DFT results

With DD-r²SCAN + one-dimensional multiphonon theory with HSE06 coupling, we obtain for a Na dopant on a Hf site in monoclinic hafnium dioxide (No. 14) (net spin 0 μB at charge -1 and 1 μB at charge -2) (remark: one charge is never the lowest (negative U); the carrier changes its orbital on the way; one vibration describes it poorly; the host also self-traps holes; from an extrapolated curve; other routes probably dominate; such values missed their lab check badly, and real capture can be far faster) a σp (direct multiphonon, 300 K, q = -2) of 4.3e-23 cm².